| Compound | Case | Functional | Remark | Result |
|---|---|---|---|---|
| wz-AlN:Ca,Ti with 16.7% Ca and 16.7% Ti as percentages of all cation sites | (0001) film at -2% biaxial strain, one quasi-random Al32Ca8Ti8N48 cell, single domain | r²SCAN | not checked against measurements | elastic stiffness constant C11 305 GPa; elastic stiffness constant C12 146 GPa; elastic stiffness constant C13 118 GPa; elastic stiffness constant C33 281 GPa; elastic stiffness constant C44 75 GPa |
| w-AlN with 12.5% Ge and 4.17% compensating vacancies on the cation sublattice | stress-free, one quasi-random Al40Ge6N48 cell, single domain | HSE | not checked against measurements | elastic stiffness constant C11 374 GPa; elastic stiffness constant C12 128 GPa; elastic stiffness constant C13 99 GPa; elastic stiffness constant C33 352 GPa; elastic stiffness constant C44 112 GPa |
| polar orthorhombic Hf0.5Zr0.5O2 whose cation sites are 6.25% Al and 6.25% Sc, with 3.12% of the O sites vacant to compensate | stress-free, one quasi-random Hf14Zr14Al2Sc2O62 cell, single domain, axis 1 the long one and 3 along the polarization as counted from fluorite | DFT-LDA | not checked against measurements; a more distorted form of the stress-free polar phase is lower | elastic stiffness constant C11 367 GPa; elastic stiffness constant C22 390 GPa; elastic stiffness constant C33 377 GPa; elastic stiffness constant C23 133 GPa; elastic stiffness constant C13 123 GPa; elastic stiffness constant C12 155 GPa |
| silicon-doped Hf0.5Zr0.5O2 in the polar Pca2_1 phase, Si on 6.25% of cation sites | (111) film at -1% biaxial strain, one quasi-random Hf15Zr15Si2O64 cell, single domain, axis 1 the long one and 3 along the polarization as counted from fluorite | DFT-LDA | not checked against measurements | elastic stiffness constant C11 363 GPa; elastic stiffness constant C22 390 GPa; elastic stiffness constant C33 385 GPa; elastic stiffness constant C23 144 GPa; elastic stiffness constant C13 125 GPa; elastic stiffness constant C12 153 GPa |
| wurtzite ZnO with Li on 25% of the cation sites and B on 25% of the cation sites | stress-free, one quasi-random Zn24Li12B12O48 cell, single domain | r²SCAN+rVV10 | not checked against measurements | elastic stiffness constant C11 158 GPa; elastic stiffness constant C12 79 GPa; elastic stiffness constant C13 63 GPa; elastic stiffness constant C33 118 GPa; elastic stiffness constant C44 41 GPa |
| wz-AlN:Li,Ti with 2.08% Li and 4.17% Ti as percentages of all cation sites | stress-free, one quasi-random Al45Ti2LiN48 cell, single domain | DFT-LDA | not checked against measurements | elastic stiffness constant C11 376 GPa; elastic stiffness constant C12 143 GPa; elastic stiffness constant C13 117 GPa; elastic stiffness constant C33 333 GPa; elastic stiffness constant C44 111 GPa |
| polar o-HfO2 with 3.12% of the cations replaced by Ba and 1.56% of the O sites left vacant as compensation | (001) film at -3% biaxial strain, one quasi-random Hf31BaO63 cell, single domain, axis 1 the long one and 3 along the polarization as counted from fluorite | GGA-PBEsol | not checked against measurements | elastic stiffness constant C11 455 GPa; elastic stiffness constant C22 364 GPa; elastic stiffness constant C33 403 GPa; elastic stiffness constant C23 148 GPa; elastic stiffness constant C13 146 GPa; elastic stiffness constant C12 204 GPa |
| hexagonal wurtzite Al0.67Sc0.33N with a cation-site Zn fraction of 4.17% and an anion-site O fraction of 4.17% | stress-free, one quasi-random Al30Sc16Zn2N46O2 cell, single domain | r²SCAN | not checked against measurements | elastic stiffness constant C11 305 GPa; elastic stiffness constant C12 150 GPa; elastic stiffness constant C13 129 GPa; elastic stiffness constant C33 194 GPa; elastic stiffness constant C44 101 GPa |
| polar orthorhombic Hf0.5Zr0.5O2 containing Sn on 6.25% of cation sites and uncompensated V_O on 3.12% of O sites | stress-free, one quasi-random Hf15Zr15Sn2O62 cell, single domain, axis 1 the long one and 3 along the polarization as counted from fluorite | r²SCAN+rVV10 | not checked against measurements | elastic stiffness constant C11 345 GPa; elastic stiffness constant C22 353 GPa; elastic stiffness constant C33 356 GPa; elastic stiffness constant C23 117 GPa; elastic stiffness constant C13 98 GPa; elastic stiffness constant C12 122 GPa |
| wurtzite Zn0.67Mg0.33O with Hf on 2.08% of the cation sites and compensating vacancies on 2.08% of the cation sites | stress-free, one quasi-random Zn30Mg16HfO48 cell, single domain | GGA-PBEsol | not checked against measurements | elastic stiffness constant C11 187 GPa; elastic stiffness constant C12 112 GPa; elastic stiffness constant C13 98 GPa; elastic stiffness constant C33 140 GPa; elastic stiffness constant C44 41 GPa |
| polar o-HfO2 with 6.25% of the cations replaced by Bi and 1.56% of the O sites left vacant as compensation | stress-free, one quasi-random Hf30Bi2O63 cell, single domain, axis 1 the long one and 3 along the polarization as counted from fluorite | GGA-PBEsol | not checked against measurements | elastic stiffness constant C11 353 GPa; elastic stiffness constant C22 362 GPa; elastic stiffness constant C33 363 GPa; elastic stiffness constant C23 123 GPa; elastic stiffness constant C13 110 GPa; elastic stiffness constant C12 138 GPa |
| wurtzite Al0.75Sc0.25N with La on 8.33% of the cation sites | (0001) film at -1% biaxial strain, one quasi-random Al32Sc12La4N48 cell, single domain | GGA-PBEsol | not checked against measurements | elastic stiffness constant C11 262 GPa; elastic stiffness constant C12 145 GPa; elastic stiffness constant C13 117 GPa; elastic stiffness constant C33 225 GPa; elastic stiffness constant C44 71 GPa |
| wz-AlN:Mg,Zr with 8.33% Mg and 8.33% Zr as percentages of all cation sites | (0001) film at +3% biaxial strain, one quasi-random Al40Mg4Zr4N48 cell, single domain | r²SCAN | not checked against measurements | elastic stiffness constant C11 309 GPa; elastic stiffness constant C12 104 GPa; elastic stiffness constant C13 110 GPa; elastic stiffness constant C33 218 GPa; elastic stiffness constant C44 122 GPa |
| wz-GaN:Mg,Ta with 4.17% Mg and 2.08% Ta as percentages of all cation sites | stress-free, one quasi-random Ga45Mg2TaN48 cell, single domain | DFT-LDA | not checked against measurements | elastic stiffness constant C11 350 GPa; elastic stiffness constant C12 137 GPa; elastic stiffness constant C13 103 GPa; elastic stiffness constant C33 381 GPa; elastic stiffness constant C44 91 GPa |
| titanium-doped ZrO2 in the polar Pca2_1 phase, Ti on 3.12% of cation sites | stress-free, one quasi-random Zr31TiO64 cell, single domain, axis 1 the long one and 3 along the polarization as counted from fluorite | DFT-LDA | not checked against measurements | elastic stiffness constant C11 393 GPa; elastic stiffness constant C22 390 GPa; elastic stiffness constant C33 371 GPa; elastic stiffness constant C23 130 GPa; elastic stiffness constant C13 123 GPa; elastic stiffness constant C12 160 GPa |
| wurtzite Zn0.67Mg0.33O with Hf on 4.17% of the cation sites and compensating vacancies on 4.17% of the cation sites | stress-free, one quasi-random Zn28Mg16Hf2O48 cell, single domain | r²SCAN | not checked against measurements | elastic stiffness constant C11 184 GPa; elastic stiffness constant C12 111 GPa; elastic stiffness constant C13 95 GPa; elastic stiffness constant C33 125 GPa; elastic stiffness constant C44 45 GPa |
| polar orthorhombic (Pca21) ZrO2 with Gd on 3.12% of the cation sites and Ta on 3.12% of the cation sites | stress-free, one quasi-random Zr30GdTaO64 cell, single domain, axis 1 the long one and 3 along the polarization as counted from fluorite | r²SCAN+rVV10 | not checked against measurements | elastic stiffness constant C11 366 GPa; elastic stiffness constant C22 383 GPa; elastic stiffness constant C33 367 GPa; elastic stiffness constant C23 125 GPa; elastic stiffness constant C13 108 GPa; elastic stiffness constant C12 143 GPa |
| Lu-doped wurtzite AlN with Lu on 33.3% of cation sites | (0001) film at -1% biaxial strain, one quasi-random Al32Lu16N48 cell, single domain | DFT-LDA | not checked against measurements | elastic stiffness constant C11 290 GPa; elastic stiffness constant C12 150 GPa; elastic stiffness constant C13 136 GPa; elastic stiffness constant C33 238 GPa; elastic stiffness constant C44 80 GPa |
| polar orthorhombic (Pca21) Hf0.5Zr0.5O2 with Mg on 6.25% of the cation sites and compensating vacancies on 3.12% of the O sites | (111) film at 0% biaxial strain, one quasi-random Hf15Zr15Mg2O62 cell, single domain, axis 1 the long one and 3 along the polarization as counted from fluorite | r²SCAN | not checked against measurements | elastic stiffness constant C11 338 GPa; elastic stiffness constant C22 381 GPa; elastic stiffness constant C33 391 GPa; elastic stiffness constant C23 129 GPa; elastic stiffness constant C13 103 GPa; elastic stiffness constant C12 131 GPa |
| Y-doped wurtzite Al0.67Sc0.33N with Y on 8.33% of cation sites | stress-free, one quasi-random Al28Sc16Y4N48 cell, single domain | DFT-LDA | not checked against measurements | elastic stiffness constant C11 277 GPa; elastic stiffness constant C12 157 GPa; elastic stiffness constant C13 140 GPa; elastic stiffness constant C33 176 GPa; elastic stiffness constant C44 96 GPa |
| wz-AlN:In,Y with 16.7% In and 16.7% Y as percentages of all cation sites | stress-free, one quasi-random Al32In8Y8N48 cell, single domain | r²SCAN+rVV10 | not checked against measurements | elastic stiffness constant C11 286 GPa; elastic stiffness constant C12 133 GPa; elastic stiffness constant C13 114 GPa; elastic stiffness constant C33 276 GPa; elastic stiffness constant C44 81 GPa |
| wz-ZnO:Li,Sc with 25% Li and 25% Sc as percentages of all cation sites | stress-free, one quasi-random Zn24Li12Sc12O48 cell, single domain | r²SCAN | not checked against measurements | elastic stiffness constant C11 149 GPa; elastic stiffness constant C12 97 GPa; elastic stiffness constant C13 95 GPa; elastic stiffness constant C33 101 GPa; elastic stiffness constant C44 52 GPa |
| In-doped wurtzite GaN with In on 33.3% of cation sites | (0001) film at -1% biaxial strain, one quasi-random Ga32In16N48 cell, single domain | r²SCAN+rVV10 | not checked against measurements | elastic stiffness constant C11 316 GPa; elastic stiffness constant C12 140 GPa; elastic stiffness constant C13 105 GPa; elastic stiffness constant C33 348 GPa; elastic stiffness constant C44 74 GPa |
| wurtzite ZnO with Mg on 66.7% of the cation sites | stress-free, one quasi-random Mg32Zn16O48 cell, single domain | GGA-PBEsol | not checked against measurements | elastic stiffness constant C11 193 GPa; elastic stiffness constant C12 107 GPa; elastic stiffness constant C13 97 GPa; elastic stiffness constant C33 157 GPa; elastic stiffness constant C44 48 GPa |